DFT results

[RPBE//rev-vdW-DF2] an adlayer of N(CH3)2 on Al-terminated RuAl(100), 1.07 nm² cell (remark: not checked against measurements): adlayer energy of formation normalized per adsorbate, 0.9 adsorbates per nm², reference gases CH₄, NH₃ and H₂ = 1.80 eV, adlayer energy of formation normalized per adsorbate, 1.9 adsorbates per nm², reference gases CH₄, NH₃ and H₂ = 1.79 eV, adlayer energy of formation normalized per adsorbate, 2.8 adsorbates per nm², reference gases CH₄, NH₃ and H₂ = 1.78 eV, adlayer energy of formation normalized per adsorbate, 3.7 adsorbates per nm², reference gases CH₄, NH₃ and H₂ = 1.96 eV, adlayer energy of formation normalized per adsorbate, 4.7 adsorbates per nm², reference gases CH₄, NH₃ and H₂ = 2.11 eV, adlayer energy of formation normalized per adsorbate, 5.6 adsorbates per nm², reference gases CH₄, NH₃ and H₂ = 2.56 eV
[transition-state theory on rev-vdW-DF2//r²SCAN+rVV10] (110) face of silicon capped with hydrogen atoms, reaction H* + H* → H2(g) (recombinative desorption) at two bonded surface atoms (Ge-H and Ge-H), 1.25 nm² simulation cell (remark: r2SCAN+rVV10 missed its lab check on barriers; a higher saddle may lie on the way; other bonds change too; the surface rearranged as it relaxed): log10(k/s⁻¹) at 400 °C = -2.5, log10(k/s⁻¹) at 600 °C = 1.2, log10(k/s⁻¹) at 800 °C = 3.6, log10(k/s⁻¹) at 1000 °C = 5.2
[optB88-vdW//rev-vdW-DF2] the reaction Al(CH3CH(CH2)CH3)2(N(CH3)2)* → Al(CH3CH(CH2)CH3)(N(CH3)2)* + CH3CH(CH2)CH3* on Al/Sc-terminated Al3Sc(111) (remark: the same calculation in rev-vdW-DF2 missed its lab check): barrier height from the adsorbed reactant to the transition state = 0.55 eV, transition-state energy referenced to the vapour-phase reactant = -1.57 eV
[r²SCAN+rVV10 with HSE06 band edges + a hydrogenic model with r²SCAN's band mass] 2H-molybdenum disulfide (P6₃/mmc), P(S) center, under the most favourable growth conditions for the dopant, Δμ_P = -0.28 eV and Δμ_S = -0.91 eV relative to the elemental phases (remark: not checked against measurements): formation energy at the VBM for charge state 0 = 1.31 eV
[rev-vdW-DF2//r²SCAN+rVV10] amorphous MoO₃ slab with a surface OH density of 4.1 per nm², modeling the native oxide on molybdenum, inhibitor layer of butanal (bound by butanal → C4H8O*), 1.46 nm² periodic slab model (remark: r2SCAN+rVV10 missed its lab check on layers' densities and losses; one patch of a glass that a learned potential made; some protons have moved; this layer may not form): differential adsorption reaction energy per molecule, 0 → 0.7 molecules/nm² (negative = exothermic) = -0.57 eV, differential adsorption reaction energy per molecule, 0.7 → 1.4 molecules/nm² (negative = exothermic) = -0.92 eV, differential adsorption reaction energy per molecule, 1.4 → 2 molecules/nm² (negative = exothermic) = -0.77 eV, differential adsorption reaction energy per molecule, 2 → 2.7 molecules/nm² (negative = exothermic) = -0.20 eV, differential adsorption reaction energy per molecule, 2.7 → 3.4 molecules/nm² (negative = exothermic) = -0.37 eV, differential adsorption reaction energy per molecule, 3.4 → 4.1 molecules/nm² (negative = exothermic) = -0.37 eV
[r²SCAN with semicore states] low-density amorphous InGaZnO₄ (4.75 g/cm³), In atom (bonded to 6 O at 2.09 to 2.48 Å), defect-free quenched configuration #2 (remark: such values missed their lab check, which had only other elements; a learned potential made the glass): ¹¹⁵In NMR quadrupolar coupling parameter C_Q = -221 MHz
[RPBE on r²SCAN geometries] Ru vacancy in amorphous Ru₃₇Ta₃₇N₂₆, mean across local environments, one per site (remark: not checked against measurements; a learned potential made the glass; only 2 sites gave a value; sites were chosen for an easy hop of the host's atom): formation energy referenced to bulk Ru = 0.95 eV
[r²SCAN on r²SCAN+rVV10 geometries] Al₂O₃ (amorphous, 7.2 surface OH per nm²), intact adsorbed AlMe3, adsorption density 0.90 nm⁻² (remark: one small patch, and a learned potential made the glass; the surface is metastable, as it has a lower form; at best metastable, as a reacted form is lower; a bond of the surface opens): vacuum-level shift upon adsorption (vs. the adsorbate-free surface) = 0.69 eV
[r²SCAN+rVV10//PBE0-D3(BJ)] gas-phase reaction ZrI4 → ZrI3 + I (remark: not checked against measurements): reaction enthalpy ΔrH at T = 298 K = 331.7 kJ/mol
[B2GP-PLYP-D3(BJ)//ωB97X-D3(BJ)] the gas-phase dissociation Ir(dmae) → Ir + dmae, dmae: 2-dimethylaminoethoxo (remark: not checked against measurements): D_0 = 3.65 eV
[transition-state theory on ωB97M(2)//PBE0-D3(BJ)] gas-phase reaction AlBr3 + HF → AlFBr2 + HBr (remark: not checked against measurements; the saddle lies below the separated products; the reactants first form a complex; the barrier from the reactants' complex may be much higher): log10 of the rate per molecule in s⁻¹ at a co-reactant partial pressure of 100 Pa and 200 °C = 6.2, log10 of the rate per molecule in s⁻¹ at a co-reactant partial pressure of 100 Pa and 300 °C = 5.6, log10 of the rate per molecule in s⁻¹ at a co-reactant partial pressure of 100 Pa and 400 °C = 5.3
[r²SCAN-D4//ωB97X-D3(BJ)] gas-phase dissociative ionization e⁻ + Cu(PMe3) → Cu + PMe3⁺ + 2 e⁻ (remark: not checked against measurements): thermodynamic energy threshold E_thr at 0 K = 8.69 eV